Simulation summary

Q: What does harmonic transition-state theory on optB88-vdW//rev-vdW-DF2 give for the reaction N(CH3)2* + NH3* → HN(CH3)2* + NH2* on W(110) (remark: the same calculation in rev-vdW-DF2 missed its lab check on barriers)?
A: The log10 k_fwd (s⁻¹ per site, unit coverages) at 200 °C is 5.6, the log10 k_fwd (s⁻¹ per site, unit coverages) at 300 °C is 6.7, the log10 k_fwd (s⁻¹ per site, unit coverages) at 400 °C is 7.5 and the log10 of the site-normalized backward rate constant in s⁻¹ at unit coverages, 300 °C is 6.4.

Q: What does ωB97X-D3(BJ) give for the ligand-exchange reaction SiCl(CH3)3(g) + SiH3N(CH3)2(g) → Si(CH3)3(N(CH3)2)(g) + SiH3Cl(g)?
A: The distance between the Si and Cl atoms of the reacting bond in the first reactant is 2.08 angstrom, the Mayer bond order in reactant 1 of the Si–Cl bond involved in the reaction is 1.09, the Si partial charge in the first reactant (Hirshfeld scheme) is 0.39 e, the separation between the Si and N atoms of the second reactant's reacting bond is 1.72 angstrom, the second-reactant Mayer bond order for the Si–N bond that undergoes reaction is 1.11 and the Hirshfeld charge at the Si center of the second reactant is 0.34 e.

Q: What does r²SCAN on r²SCAN+rVV10 geometries give for a surface Ir atom (bonded to 9 Ir, and to F of the adsorbate; 1.2 Å below the adsorbate-free surface's top heavy atom; one of 2 alike) beside intact adsorbed MoF6 on Ir(111) with one fcc-bound O atom per four top-layer Ir atoms (2×2 periodicity) (coverage = 0.98/nm2) (remark: partly dissociated, with a bond stretched by over 18%; a bond of the surface opens)?
A: The ground-state q_Bader(Ir) is 0.26 e, the Bader charge of Ir with the core hole (hole charge included) is 0.08 e and the range of initial-state Ir 4f7/2 core-level shifts among like atoms (max − min) is 0.23 eV.

Task: estimate the RPBE//PBE0-D3(BJ) result for the gas-phase reaction Al(C2H5)2(dmap) → Al(C2H5)2 + dmap (dmap: 1-dimethylamino-2-propoxide) (remark: not checked against measurements).
Answer: reaction enthalpy at 298 K 433.5 kJ mol⁻¹

Q: What does CCSD(T)//ωB97X-D3(BJ) give for the dissociative (e,2e) reaction of gas-phase BOBr leading to neutral BO and the Br⁺ ion (remark: not checked against measurements)?
A: The thermochemical threshold at 0 K is 15.98 eV.

Task: estimate the RPBE-D3//r²SCAN+rVV10 result for β-phase Si3N4(0001) with 6.0 NH2 and 6.0 NH per square nanometre and AlCl3 adsorbed on it (non-dissociative adsorption, θ = 0.67 nm⁻²) (remark: not checked against measurements).
Answer: E_ad referenced to 0.5 Al2Cl6 -1.67 eV

Task: estimate the r²SCAN+rVV10 result for the reaction AsH3 → AsH2* + H* (with the H going to the surface's O, opening one of the surface's Si-O bonds) on dried amorphous SiO2, with strained, exposed Si and 1.4 free OH per nm² (1.45 nm² cell) (remark: one patch of a glass that a learned potential made; the slab has a lower form).
Answer: Bader partial charge on the reacting O atom in the transition-state structure -1.52 e, Bader partial charge on the reacting Si atom in the transition-state structure 3.16 e, Bader partial charge on the reacting As atom in the transition-state structure 0.25 e and Bader partial charge on the reacting H atom in the transition-state structure 0.19 e

Q: What does ωB97X-D3(BJ) give for gaseous ZnFCl⁻ (doublet, anion of: chlorofluorozinc)?
A: The R_Zn–F is 1.873 angstrom, the R_Zn–Cl is 2.291 angstrom and the Cl–Zn–F angle is 118 degrees.

Q: What does rev-vdW-DF2 give for the reaction Ti(CH3CH(CH3)O)3N* + H* → Ti(CH3CH(CH3)O)2N* + CH3CH(CH3)OH* on N/Ti-terminated TiN(100) (remark: this method missed its lab check; the saddle is only one stage's, and another may be higher; DFT didn't follow the whole path)?
A: The E_act vs. separately adsorbed reactants is 1.20 eV.

Task: estimate the DFT-r2SCAN result for tetragonal MoSi2 (I4/mmm, No. 139) (C11b structure, uniaxial [100] tension superimposed on a constant hydrostatic tensile stress of 2 GPa, other stress components relaxed, stress and strain relative to the hydrostatic state).
Answer: min. phonon freq. (10% tensile strain, small-supercell q-points, excl. Γ acoustic modes, imaginary if < 0) 3.70 THz and min. phonon freq. (12.5% tensile strain, small-supercell q-points, excl. Γ acoustic modes, imaginary if < 0) 2.68 THz

Q: What does r²SCAN+rVV10 give for perovskite SrTiO3 with 1 Y for Ti and 1 Ta for Ti in 4 formula units (lowest arrangement found, stress-free, space group P1, pseudocubic axes a ≤ b ≤ c) (remark: not checked against measurements)?
A: The lattice parameter a is 4.012 angstrom, the cell parameter along the b axis is 4.020 angstrom, the c-axis length is 4.030 angstrom, the formula-unit volume is 64.99 Å³, the avg. ∠M–X–M (X = anion linking MX₆ octahedra) is 160.8 degrees and the largest cell-angle deviation Δθ_max from 90° is 0.3 degrees.

Q: What does r²SCAN with HSE06 band edges give for a gold interstitial in AlN (optimal growth conditions for doping, Au at 0 eV on a chemical-potential scale where the pure element is 0) (remark: a lower state may be missing; an unsure finite-size correction; not checked against measurements)?
A: The defect formation energy at the valence band maximum (q = +2) is 5.16 eV.

Task: estimate the ωB97X-D3(BJ) result for gaseous ZnEt2(NH3)⁺ (doublet, cation of: amminediethylzinc).
Answer: charge on the Zn atom from Hirshfeld population analysis (HPA) 0.54 e, least positive Hirshfeld charge on one ethyl ligand -0.07 e, most positive Hirshfeld charge on one ethyl ligand 0.18 e, Hirshfeld ligand charge q(NH₃) 0.35 e, Hirshfeld spin density on Zn 0.12 and lowest Hirshfeld spin population on one ethyl ligand 0.14

Task: estimate the DFT-r2SCAN result for the Frank partial of interstitial type in BN (F-43m) (Burgers vector 1/3⟨111⟩, line along ⟨110⟩, fault plane (111), lowest core structure found, dipole array with cores 12 Å apart) (remark: not checked against measurements; the cell has little or no gap, so it may not be converged).
Answer: θ_min at the N core 89 degrees and upper limit of the bond-angle range at the N core 139 degrees

Task: estimate the PBE0-D3(BJ) on r²SCAN+rVV10 geometries result for the reaction Si-O + HCl → Si-Cl + H-O of one molecule with one Si-O bond in OSG (SiCOH) with one methyl group per Si atom (modeled as Si22C22O33H66) (3 typical bonds, averaged) (remark: barely checked against measurements; the glass is a bond-switching model; probably about 0.2 eV too low, to judge by coupled cluster on molecules).
Answer: saddle-point energy (isolated molecule + pristine glass taken as zero) 1.29 eV and E_TS − E(lowest state of the molecule beside the bond) 1.62 eV

Task: estimate the DFT-r2SCAN result for an O atom (bonded to 2 Ga and 1 Zn; 3.72 Å from the defect) at interstitial H (charge -1; as a hydroxyl; nearest metals Ga at 2.4 Å, Zn at 2.6 Å, In at 3.0 Å, Ga at 3.1 Å and Zn at 3.3 Å) in amorphous In-Ga-Zn oxide (In:Ga:Zn = 1:3:2) (remark: such values missed their lab check; a learned potential made the glass; metals trap two of the electrons, and in HSE06 such forms are almost never as stable as charge +1; includes a lasting rearrangement of the glass).
Answer: ¹⁷O quadrupolar coupling constant C_Q 4.13 MHz and electric field gradient asymmetry parameter 0.39

Task: estimate the LAK on r²SCAN geometries result for an O atom (bonded to 2 In and 1 Zn at 1.94 to 2.06 Å) in amorphous InGaZnO4 (cooled at 270 K/ps) (defect-free, quenched sample 2) (remark: such values missed their lab check; a learned potential made the glass).
Answer: ¹⁷O quadrupolar coupling constant C_Q 4.94 MHz

Task: estimate the r²SCAN+rVV10 result for the reaction HexSH → C6H13S* + H* (by S-H scission; HexSH = hexanethiol) on bare copper(111) (cell footprint 0.88 nm²).
Answer: d_TS(S–H) of the bond cleaved in the reaction 1.67 angstrom, lower bound for the imaginary normal-mode frequency of the first-order saddle point 914 1/cm and zero-point energy correction to the transition-state energy relative to the separated reactants -0.17 eV

Q: What does optB88-vdW//rev-vdW-DF2 give for the reaction NH3* + I* → NH2* + HI* on Co/Si-terminated CoSi(100) (remark: not checked against measurements)?
A: The energy change of the surface reaction, each species adsorbed on its own is 1.10 eV.

Task: estimate the optB88-vdW//rev-vdW-DF2 result for the reaction Ru(C6H6)(chd)* → Ru(cyclo[CH2CHCHCHCHCH])(C6H6)* + H* on Ru(0001) (chd: 1,3-cyclohexadiene) (remark: this method puts whole depositions too far uphill).
Answer: energy change of the surface reaction, each species adsorbed on its own -2.32 eV

Q: What does r²SCAN+rVV10 give for NH adsorbate on non-crystalline HfO2 with an areal density of 6.7 OH groups per nm² (non-dissociative adsorption, θ = 0.84 nm⁻²) (remark: one small patch, and a learned potential made the glass; a bond of the surface opens)?
A: The surface deformation energy is 1.55 eV, the adsorbate strain energy (distortion/interaction analysis) is 0.02 eV, the interaction energy between the distorted adsorbate and distorted surface is -3.73 eV, the nonlocal correlation contribution to the adsorption energy (dispersion) is -0.14 eV, the ZPE change on adsorption is 0.23 eV and the maximum adsorbate vibrational wavenumber (harmonic approximation) is 3484 1/cm.

Task: estimate the PBE0-D3(BJ)/SMD//B3LYP-D4 with no outer waters result for the aqueous conversion of [Cu(C2H6O7P2)(H2O)]⁻ (distorted T-shaped, singlet, ligand bound by 2 phosphoryl O, protonated at alcohol O and phosphoryl O ×2) to [Cu(C2H6O7P2)(H2O)2]⁻ (T-shaped, singlet, ligand bound by 1 phosphoryl O, protonated at alcohol O and phosphoryl O ×2) (balanced by liquid water; ligand, in any protonation state: 1-hydroxyethane-1,1-diphosphonate) (remark: not checked against measurements).
Answer: standard Gibbs energy change at 25 °C 11.3 kJ mol⁻¹

Q: What does r²SCAN-D4/SMD//B3LYP-D4 give for Si-H oxidation of SiH2F-H by H2O2(aq) (3 additional explicit water molecules, 1 M etchant, stepwise oxidation) (remark: this method missed its lab check)?
A: The Gibbs free energy barrier at 25 °C (largest rise from the reactants or any preceding minimum) is 57.0 kJ mol⁻¹ and the lg(k/s⁻¹) per bond from Eyring theory at 25 °C and c(etchant) = 1 mol/L is 2.8.

Q: What does r²SCAN+rVV10//rev-vdW-DF2 give for the reaction Mo(N(CH3)2)(NH2)* + H* → Mo(NH2)* + HN(CH3)2* on Mo/N-terminated β-Mo2N(001) (remark: the same calculation in rev-vdW-DF2 missed its lab check; the saddle is only one stage's, and another may be higher; DFT didn't follow the whole path)?
A: The E_act vs. separately adsorbed reactants is 1.63 eV.

Task: estimate the r²SCAN+rVV10 result for wurtzite GaN with Sc on 8.33% of the cation sites ((0001) film at -1% biaxial strain, one quasi-random Ga44Sc4N48 cell).
Answer: crystal density 5.958 g/cm³, effective polar-mode frequency perpendicular to the c-axis 565 1/cm and ω_eff,∥ of the polar phonons (∥ c) 532 1/cm

Q: What does DFT-PBEsol give for AlN (wurtzite), Ca content 8.33% and Si content 8.33% of cation sites ((0001) film, -1% biaxial strain, one Al40Ca4Si4N48 SQS) (remark: the same calculation in r2SCAN+rVV10 missed its lab check)?
A: The ε_xx^∞ (x ⊥ c) is 4.71 and the ε_∞ parallel to c is 4.94.

Q: What does scalar-relativistic PBE0 give for a two-atom system of uncharged Zn and Ga in free space (lowest state found, E(AB) − E(A) − E(B)) (remark: not checked against measurements)?
A: The potential energy of interaction with the atoms 0.25 Å apart is 9557.4 eV, the potential energy of interaction with the atoms 0.3 Å apart is 6266.2 eV, the potential energy of interaction with the atoms 0.35 Å apart is 4199.3 eV, the potential energy of interaction with the atoms 0.4 Å apart is 2836.5 eV, the potential energy of interaction with the atoms 0.45 Å apart is 1986.6 eV and the potential energy of interaction with the atoms 0.5 Å apart is 1442.1 eV.

Task: estimate the DFT-HSE06 result for aluminum-site antimony in α-Al2O3 (R-3c, No. 167) (charge -3, spin 1/2, about C1 symmetry, nucleus: Sb with 3 O at 2.12 to 2.34 Å, part of the defect and with the most spin) (remark: this charge is never the stable one).
Answer: f-projected spin magnetization within the atom's PAW sphere 0.002 electrons

Task: estimate the B2GP-PLYP-D3(BJ)//ωB97X-D3(BJ) result for the gas-phase reaction e + Pb(OH)3 → OH⁺ + Pb(OH)2 + 2e (remark: not checked against measurements).
Answer: thermochemical threshold at 0 K 13.73 eV

Task: estimate the r²SCAN+rVV10 result for Ca,O-codoped wurtzite Al0.67Sc0.33N with 2.08% of the cation sites occupied by Ca and 2.08% of the anion sites by O (zero stress, one Al31Sc16CaN47O special quasirandom structure (SQS)).
Answer: effective coordination of N atoms 3.8, mean interatomic distance from N to its bonded neighbors 1.949 angstrom, effective coordination of O atoms 3.3 and mean interatomic distance from O to its bonded neighbors 1.981 angstrom

Task: estimate the DFT-r2SCAN result for wurtzite AlN alloyed with B at 16.7% of cation sites, with B filling contiguous (0001) planes in turn (Al40B8N48 supercell, cell shape and volume relaxed to zero stress).
Answer: ε_⊥^S (static, E ⊥ c) 8.51 and ε_∥(0) for E ∥ c at fixed strain 9.46

Q: What does DFT-PBEsol give for anatase TiO2 with 1 Ta for Ti and 1 N for O in 16 formula units (lowest arrangement found, stress-free, space group Pm) (remark: not checked against measurements)?
A: The lowest zone-center optical phonon frequency of the 48-atom cell without LO-TO splitting is 63 1/cm and the highest optic-mode wavenumber at the Brillouin-zone centre (cell of 48 atoms, LO–TO splitting omitted) is 929 1/cm.